Simulation summary

* pristine TiN(100), SiH3(NSi2H6) adsorbed, 1.16 nm² surface unit cell: r²SCAN+rVV10 closest Si···N contact, Si of the molecule to N of the surface 1.75 Å, closest H···Ti contact, H of the molecule to Ti of the surface 1.98 Å, closest N···Ti contact, N of the molecule to Ti of the surface 2.41 Å, adsorption-induced elongation of the molecule's longest-stretched Si-H bond 10 %, q_Bader of the adsorbed molecule 0.05 e